{"compound": "Mn-doped Σ5 (001) twist grain boundary in fcc Ir", "system": "one segregated atom for every 0.74 nm² of boundary", "method": "RPBE", "remark": "the same calculation in r2SCAN missed its lab check", "segregation energy from a substitutional site in bulk Ir (negative if bound) (most stable site) [eV]": -0.09}
{"compound": "Co segregant at the Ti-terminated Ir(111)/TiN(111) coincidence interface", "system": "one impurity atom per 1.02 nm², near-coincidence match of 16:13 surface cells, in-plane rotation 13.9°, misfit accommodated by straining TiN 0.8% and 0.8%", "method": "DFT-r2SCAN", "remark": "not checked against measurements; an idealized interface, with no sites tried inside the TiN", "segregation energy from a substitutional site in bulk Ir (negative if bound) (most stable site) [eV]": -0.10}